{"formula": "Ta2MoSi6", "sg": "C222", "xc": "r²SCAN", "density of states within about 0.2 eV of the Fermi level [states/eV per atom]": 0.286}
{"formula": "Ba2HfRuO6", "sg": "P4/mmm", "case": "(001)-plane biaxial strain: -0.8%", "xc": "LAK", "remark": "not the ground state", "density of states within about 0.2 eV of the Fermi level [states/eV per atom]": 0.173, "spin polarisation near the Fermi level [%]": -88.56, "largest spin moment on one atom [μB]": 1.401}